Calculated properties

Formula	Space group	Method	Result
Cs3Rb2BaBr6	C2/m	r²SCAN+rVV10	partial DOS of Ba 5d states at EF per eV and Ba atom 1.93; partial DOS of Br 4p states at EF per eV and Br atom 0.021
Ti2Fe5GaB2	P4/mbm	r2SCAN	partial DOS of Ti 3d states at EF per eV and Ti atom 0.33; partial DOS of Fe 3d states at EF per eV and Fe atom 0.97; partial DOS of Ga 4s states at EF per eV and Ga atom 0.019; partial DOS of Ga 4p states at EF per eV and Ga atom 0.10; partial DOS of B 2p states at EF per eV and B atom 0.083
SrCa2YbSb2O	I4mm	r²SCAN+rVV10	partial DOS of O 2p states at EF per eV and O atom 0.001
Ga6Ni6Y	Immm, orthorhombic	r2SCAN	partial DOS of Y 4d states at EF per eV and Y atom 0.54; partial DOS of Ni 3d states at EF per eV and Ni atom 0.69; partial DOS of Ga 4s states at EF per eV and Ga atom 0.039; partial DOS of Ga 4p states at EF per eV and Ga atom 0.36
CuNiLaGe2	P4/nmm, tetragonal	r2SCAN	partial DOS of La 5d states at EF per eV and La atom 0.46; partial DOS of La 4f states at EF per eV and La atom 0.087; partial DOS of Ni 3d states at EF per eV and Ni atom 0.47; partial DOS of Cu 3d states at EF per eV and Cu atom 0.11; partial DOS of Ge 4s states at EF per eV and Ge atom 0.042; partial DOS of Ge 4p states at EF per eV and Ge atom 0.32
AlMg4Y5	P4/mmm, tetragonal	r2SCAN	partial DOS of Y 4d states at EF per eV and Y atom 1.00; partial DOS of Al 3p states at EF per eV and Al atom 0.28
YCuZnSi2	I-4m2	r2SCAN	partial DOS of Y 4d states at EF per eV and Y atom 0.51; partial DOS of Cu 3d states at EF per eV and Cu atom 0.081; partial DOS of Zn 3d states at EF per eV and Zn atom 0.014; partial DOS of Si 3p states at EF per eV and Si atom 0.20
Pt3MgSi	Cm, monoclinic	r2SCAN	partial DOS of Pt 5d states at EF per eV and Pt atom 0.19; partial DOS of Si 3p states at EF per eV and Si atom 0.27
ZnRu2Hf	P4/mmm, tetragonal	r2SCAN	partial DOS of Hf 5d states at EF per eV and Hf atom 0.34; partial DOS of Ru 4d states at EF per eV and Ru atom 1.14; partial DOS of Zn 3d states at EF per eV and Zn atom 0.053
Zr6Hf5Sc	Cmmm, orthorhombic	r2SCAN	partial DOS of Sc 3d states at EF per eV and Sc atom 1.07; partial DOS of Hf 5d states at EF per eV and Hf atom 1.11; partial DOS of Zr 4d states at EF per eV and Zr atom 1.29
Sn2Pd9La	P4/mmm, tetragonal	r2SCAN	partial DOS of La 5d states at EF per eV and La atom 0.22; partial DOS of La 4f states at EF per eV and La atom 0.029; partial DOS of Pd 4d states at EF per eV and Pd atom 0.097; partial DOS of Sn 5s states at EF per eV and Sn atom 0.020; partial DOS of Sn 5p states at EF per eV and Sn atom 0.23
Ti4SiBi2	I4/mcm, tetragonal	r2SCAN	partial DOS of Ti 3d states at EF per eV and Ti atom 1.39; partial DOS of Si 3p states at EF per eV and Si atom 0.049; partial DOS of Bi 6s states at EF per eV and Bi atom 0.010; partial DOS of Bi 6p states at EF per eV and Bi atom 0.27
ScAgAuAl	F-43m	r2SCAN	partial DOS of Sc 3d states at EF per eV and Sc atom 0.75; partial DOS of Ag 4d states at EF per eV and Ag atom 0.063; partial DOS of Au 5d states at EF per eV and Au atom 0.086; partial DOS of Al 3p states at EF per eV and Al atom 0.35
Al2Zn4Ag	R-3m, rhombohedral	r2SCAN	partial DOS of Ag 4d states at EF per eV and Ag atom 0.040; partial DOS of Zn 3d states at EF per eV and Zn atom 0.007; partial DOS of Al 3p states at EF per eV and Al atom 0.29
Pt3Te8	R-3, rhombohedral	r²SCAN+rVV10	partial DOS of Pt 5d states at EF per eV and Pt atom 0.37; partial DOS of Te 5s states at EF per eV and Te atom 0.037; partial DOS of Te 5p states at EF per eV and Te atom 0.49
bismuth tetroxide	R3m, rhombohedral	r2SCAN	partial DOS of Bi 6s states at EF per eV and Bi atom 0.093; partial DOS of Bi 6p states at EF per eV and Bi atom 0.009; partial DOS of O 2p states at EF per eV and O atom 0.16
Ca8Sb5S	I-4, tetragonal	r²SCAN+rVV10	partial DOS of Ca 3d states at EF per eV and Ca atom 0.20; partial DOS of Sb 5s states at EF per eV and Sb atom 0.004; partial DOS of Sb 5p states at EF per eV and Sb atom 0.90; partial DOS of S 3p states at EF per eV and S atom 0.057
Pd2EuLa	Amm2, orthorhombic	r2SCAN	partial DOS of La 5d states at EF per eV and La atom 0.89; partial DOS of La 4f states at EF per eV and La atom 0.076; partial DOS of Eu 5d states at EF per eV and Eu atom 0.61; partial DOS of Eu 4f states at EF per eV and Eu atom 0.64; partial DOS of Pd 4d states at EF per eV and Pd atom 0.098
Y2Sc5Ir3	Cmc21	r2SCAN	partial DOS of Y 4d states at EF per eV and Y atom 1.14; partial DOS of Sc 3d states at EF per eV and Sc atom 0.98; partial DOS of Ir 5d states at EF per eV and Ir atom 0.22
In4Ca	C2/m, monoclinic	r2SCAN	partial DOS of Ca 3d states at EF per eV and Ca atom 0.22; partial DOS of In 5s states at EF per eV and In atom 0.075; partial DOS of In 5p states at EF per eV and In atom 0.19
ZnPtMn2	F-43m, cubic	r2SCAN	partial DOS of Mn 3d states at EF per eV and Mn atom 0.61; partial DOS of Pt 5d states at EF per eV and Pt atom 0.23; partial DOS of Zn 3d states at EF per eV and Zn atom 0.010
Mn4ZrAs2	P4_2/mnm, tetragonal	r2SCAN	partial DOS of Zr 4d states at EF per eV and Zr atom 1.14; partial DOS of Mn 3d states at EF per eV and Mn atom 0.82; partial DOS of As 4s states at EF per eV and As atom 0.007; partial DOS of As 4p states at EF per eV and As atom 0.099
Zn5Cu4Rh	P4/mmm, tetragonal	r2SCAN	partial DOS of Rh 4d states at EF per eV and Rh atom 0.45; partial DOS of Cu 3d states at EF per eV and Cu atom 0.068; partial DOS of Zn 3d states at EF per eV and Zn atom 0.009
SnCrO2	R-3m, rhombohedral	r²SCAN+U	partial DOS of Cr 3d states at EF per eV and Cr atom 0.022; partial DOS of Sn 5s states at EF per eV and Sn atom 0.12; partial DOS of Sn 5p states at EF per eV and Sn atom 0.18; partial DOS of O 2p states at EF per eV and O atom 0.023
GaRh2NiSc4	R-3m, rhombohedral	r2SCAN	partial DOS of Sc 3d states at EF per eV and Sc atom 0.40; partial DOS of Ni 3d states at EF per eV and Ni atom 0.64; partial DOS of Rh 4d states at EF per eV and Rh atom 0.41; partial DOS of Ga 4s states at EF per eV and Ga atom 0.053; partial DOS of Ga 4p states at EF per eV and Ga atom 0.48
Pd4Mg9La11	Cmmm, orthorhombic	r2SCAN	partial DOS of La 5d states at EF per eV and La atom 1.26; partial DOS of La 4f states at EF per eV and La atom 0.11; partial DOS of Pd 4d states at EF per eV and Pd atom 0.10
MnFe2CoP2	Pmc21	r2SCAN	partial DOS of Mn 3d states at EF per eV and Mn atom 0.16; partial DOS of Fe 3d states at EF per eV and Fe atom 0.26; partial DOS of Co 3d states at EF per eV and Co atom 0.19; partial DOS of P 3p states at EF per eV and P atom 0.035
ZrTaCu2Ge4	P4mm	r2SCAN	partial DOS of Zr 4d states at EF per eV and Zr atom 0.36; partial DOS of Ta 5d states at EF per eV and Ta atom 0.33; partial DOS of Cu 3d states at EF per eV and Cu atom 0.051; partial DOS of Ge 4s states at EF per eV and Ge atom 0.011; partial DOS of Ge 4p states at EF per eV and Ge atom 0.12
Ba3Sr8Ca	P-31m	r2SCAN	partial DOS of Ba 5d states at EF per eV and Ba atom 1.19; partial DOS of Sr 4d states at EF per eV and Sr atom 0.88; partial DOS of Ca 3d states at EF per eV and Ca atom 0.58
Sn2ZnAu8	C2/m, monoclinic	r2SCAN	partial DOS of Au 5d states at EF per eV and Au atom 0.079; partial DOS of Zn 3d states at EF per eV and Zn atom 0.006; partial DOS of Sn 5s states at EF per eV and Sn atom 0.096; partial DOS of Sn 5p states at EF per eV and Sn atom 0.44
Fe5MnTa6	Immm, orthorhombic	r2SCAN	partial DOS of Ta 5d states at EF per eV and Ta atom 0.59; partial DOS of Mn 3d states at EF per eV and Mn atom 0.50; partial DOS of Fe 3d states at EF per eV and Fe atom 0.55
YCu10Zn2	Fmmm	r2SCAN	partial DOS of Y 4d states at EF per eV and Y atom 0.79; partial DOS of Cu 3d states at EF per eV and Cu atom 0.099; partial DOS of Zn 3d states at EF per eV and Zn atom 0.011